Simulation summary

Mn on W's site beside an adatom of H in free-standing monolayer 2H-WS2
functional: HSE06
remark: not checked against measurements
Eb for neutral pair from neutral constituents (> 0 is attractive): 1.83 eV

otherwise clean Ge(001)-2×1, reaction SiH2* → SiH* + H* (decomposition of an adsorbed fragment; the group's H moves to a surface Ge atom that is bonded to its site) bridging neighbouring atoms of two dimers in one row (Ge and Ge), 2.56 nm² cell
functional: transition-state theory on r2SCAN+rVV10
remark: this method missed its lab check on barriers
log10 of the rate coefficient for crossing the barrier, in s⁻¹, at 300 °C: 3.9
log10 of the rate coefficient for crossing the barrier, in s⁻¹, at 400 °C: 5.3
log10 of the rate coefficient for crossing the barrier, in s⁻¹, at 500 °C: 6.3

a-SiO2 (4.1 OH/nm²), reaction O-H* + HfCl4 → O-HfCl3* + HCl at a full inhibitor layer of trimethoxy(propyl)silane (bound by Si(nPr)(OMe)3 + H* → SiC5H13O2* + CH4O; 2.8 per nm²), 1.45 nm² supercell
functional: r2SCAN+rVV10
remark: not checked against measurements; an unconfirmed saddle; one patch of a glass that a learned potential made; the slab has a lower form
apparent barrier (transition state vs. separated reactants): 0.02 eV
Ea from the adsorbed state: 0.96 eV
ΔETS, inhibited minus uninhibited surface, each at its best site: 0.75 eV

the second transition state in the aqueous cleavage of the Si-H bond of SiH(SiH3)2-H (a cluster model of silicon) by HF2⁻, 4 further explicit waters, etchant at 1 mol/L, associative path; at this point: Si-H breaks and H transfer
functional: ωB97M-V/SMD//B3LYP-D4
Wiberg bond index of the Si–H bond to the leaving group: 0.30
intrinsic atomic orbital (IAO) charge on the Si center: 0.59 e
IAO atomic charge on the departing H atom: -0.27 e

single Ru adatom on Au_1ML/Ru(0001) (pseudomorphic)
functional: transition-state theory on RPBE with r2SCAN+rVV10's prefactor
remark: not checked against measurements; the added element's arrangement is assumed
k_hop per path along the easiest direction (T = 25 °C): 4.6e+08 s⁻¹
k_hop per path along the easiest direction (T = 100 °C): 2.6e+09 s⁻¹
k_hop per path along the easiest direction (T = 250 °C): 1.8e+10 s⁻¹
k_hop per path along the easiest direction (T = 400 °C): 5.4e+10 s⁻¹

bare amorphous Al2O3, reaction [C4H12NSi]* + Hf(NMe2)4 → NMe2* + [C4H12NSi]Hf(NMe2)3* (Hf(NMe2)4 = tetrakis(dimethylamido)hafnium) at a full inhibitor layer of (dimethylamino)trimethylsilane (bound by SiMe3(NMe2) → SiC4H12N* + CH3*; 0.9 per nm²), 1.11 nm² cell
functional: HSE06-D3(BJ)//r2SCAN+rVV10
remark: not checked against measurements; one patch of a glass that a learned potential made
E(adsorbed products) − E(separated reactants): -0.99 eV

ion-pair production in the gas phase (e + TaH2F → TaH2⁺ + F⁻ + e)
functional: ωB97M-V//ωB97X-D3(BJ)
remark: not checked against measurements
thermochemical reaction threshold ΔE(0 K): 10.91 eV

rearranged form of bare C54-TiSi2(001), after adsorbing 11.5 H per nm², removal of one surface atom as SiH4(g), 1.57 nm² surface cell
functional: rev-vdW-DF2//r2SCAN+rVV10
remark: not checked against measurements; a rebuilt layer, which a real surface needn't reach; an upper bound
removal energy at the easiest site found, with any ligands taken from the surface: 1.44 eV